Calculated properties

crystal  symmetry  method  remark  result  experiment
GdOsB2  Pnma, #62  r2SCAN  -  largest atomic moment 6.97 μB; magnetisation 1.59 T; size of the spin polarisation at Fermi level 4 %; lead of parallel spins over the best other order 11 meV per magnetic atom  -
Co4F13  Immm, #71  r2SCAN+U  -  largest atomic moment 3.16 μB; magnetisation 0.06 T; lead of parallel spins over the best other order -106 meV per magnetic atom  -
VO (vanadium monoxide)  P-62m, #189  r2SCAN  -  largest atomic moment 1.71 μB; magnetisation 0.00 T  -
CoPdH2  R-3m, #166  r2SCAN  -  largest atomic moment 1.43 μB; magnetisation 0.00 T; size of the spin polarisation at Fermi level 0.0 %; lead of parallel spins over the best other order -50 meV per magnetic atom  -
Mn3FeSe5  I-4m2, #119  r2SCAN  -  largest atomic moment 4.28 μB; magnetisation 0.00 T; size of the spin polarisation at Fermi level 0.0 %; lead of parallel spins over the best other order -133 meV per magnetic atom  -
Mn2FeF7  C2/m, #12  r2SCAN+U  -  largest atomic moment 4.11 μB; magnetisation 0.41 T; lead of parallel spins over the best other order -77 meV per magnetic atom  -
MgCoWCl7  C2/m  r2SCAN+U+rVV10  the magnetic order is undecided  largest atomic moment 2.68 μB; magnetisation 0.15 T; lead of parallel spins over the best other order -12 meV per magnetic atom  -
CrSnSbO6  P42nm  r2SCAN+U  -  largest atomic moment 2.45 μB; magnetisation 0.00 T; lead of parallel spins over the best other order -1 meV per magnetic atom  -
CrSnOsO6  P42nm, #102  r2SCAN+U  -  largest atomic moment 2.39 μB; magnetisation 0.00 T; lead of parallel spins over the best other order -45 meV per magnetic atom  -
MnF (manganese monofluoride)  R-3m, #166  r2SCAN+U  -  largest atomic moment 4.10 μB; magnetisation 0.00 T; lead of parallel spins over the best other order -203 meV per magnetic atom  -
GdMgAg  P-62m, #189  PBE  -  largest atomic moment 7.05 μB; magnetisation 0.00 T; size of the spin polarisation at Fermi level 0.0 %; lead of parallel spins over the best other order -9 meV per magnetic atom  -
ReMn6Ir6  P4/mmm, #123  r2SCAN  -  largest atomic moment 3.62 μB; magnetisation 0.00 T; size of the spin polarisation at Fermi level 0.0 %; lead of parallel spins over the best other order -365 meV per magnetic atom  -
FeSb2 (iron diantimonide)  Pnnm, #58  r2SCAN  -  largest atomic moment 2.13 μB; magnetisation 0.00 T; size of the spin polarisation at Fermi level 0.0 %; lead of parallel spins over the best other order -24 meV per magnetic atom  -
YFeI  P4/nmm, #129  r2SCAN+rVV10  the magnetic order is undecided  largest atomic moment 2.79 μB; magnetisation 0.00 T; size of the spin polarisation at Fermi level 0.0 %; lead of parallel spins over the best other order 0.0 meV per magnetic atom  -
Sr2CrWO6 double perovskite  I4/m, #87  r2SCAN+U+rVV10  -  largest atomic moment 2.97 μB; magnetisation 0.00 T; lead of parallel spins over the best other order -18 meV per magnetic atom  -
MnTe2 (manganese ditelluride)  P-3m1, #164  HSE06  -  largest atomic moment 4.08 μB; magnetisation 0.44 T; lead of parallel spins over the best other order 75 meV per magnetic atom  MnTe2 (pyrite, Pa-3): ordered moment = 5 μB (for Mn)
FeTiO3  R3c  r2SCAN  -  largest atomic moment 3.45 μB; magnetisation 0.00 T; lead of parallel spins over the best other order -26 meV per magnetic atom  FeTiO3 (R-3): ordered moment = 4 μB (for Fe, approximate, neutron diffraction)
CaMnN2  R-3m, #166  r2SCAN  -  largest atomic moment 2.76 μB; magnetisation 0.00 T; lead of parallel spins over the best other order -5 meV per magnetic atom  -
NiCl3 (nickel trichloride)  P-1, #2  r2SCAN+U+rVV10  -  largest atomic moment 1.18 μB; magnetisation 0.00 T; lead of parallel spins over the best other order -9 meV per magnetic atom  -
Mn9Be4Al3  I4/mmm, #139  r2SCAN  -  largest atomic moment 3.50 μB; magnetisation 1.14 T; size of the spin polarisation at Fermi level 44 %; lead of parallel spins over the best other order -60.8 meV per magnetic atom  -
CrVBr4  C2/c, #15  r2SCAN+U  -  largest atomic moment 3.58 μB; magnetisation 0.00 T; lead of parallel spins over the best other order -7 meV per magnetic atom  -
Mn2Fe6O11  P1  r2SCAN+rVV10  -  largest atomic moment 3.68 μB; magnetisation 0.12 T; lead of parallel spins over the best other order -170 meV per magnetic atom  -
Ti2Fe4SnSb  R-3m, #166  r2SCAN  -  largest atomic moment 1.96 μB; magnetisation 0.00 T; size of the spin polarisation at Fermi level 0.0 %  -
Mg4Ni2SiO8  I4/mmm  HSE06  -  largest atomic moment 1.67 μB; magnetisation 0.00 T; lead of parallel spins over the best other order -112 meV per magnetic atom  -